DFT results

Formula & Symmetry & System & Method & Remark & Surface energy [J/m2] \\
\hline
CoAlSi & Aea2 & (113) slab, no spin & r²SCAN & - & 1.98 \\
CoRu3Sb9Te3 & R3 & (12-32) slab, no spin & r²SCAN & may be polar & 0.91 \\
CaAg4Al8Si & P4mm & (111) slab & r²SCAN & - & 1.12 \\
KBiTe2 & R-3m & (10-14) slab & r2SCAN+rVV10 & - & 0.30 \\
RuSb2O6 & P4_2/mnm & (211) slab & r²SCAN & - & 0.48 \\
KAuTe & P6_3/mmc & (11-23) slab & r²SCAN & perhaps lowered by a distortion & 0.25 \\
(ClF2)(PF6) & Pcca & (011) slab & r2SCAN+rVV10 & - & 0.18 \\
LaWB4 & Cmmm & (010) surface & r²SCAN & - & 2.09 \\